Calculated properties

zinc-blende InP (No. 216), P_{In}, in the q = +2 charge state
functional: r²SCAN
remark: such values missed their lab check, which had only other elements; one k-point can split like atoms by about 0.3 eV
initial-state chemical shift of the phosphorus 2p binding energy for one atom 0.0 Å from the centre of the defect, referenced to the perfect lattice: 3.63 eV
initial-state P 2p core-level binding-energy shift relative to the perfect crystal, averaged over 4 atoms 2.2 Å from the defect center: 1.34 eV
initial-state In 3d core-level binding-energy shift relative to the perfect crystal, averaged over 11 atoms 4.1 Å from the defect center: 0.64 eV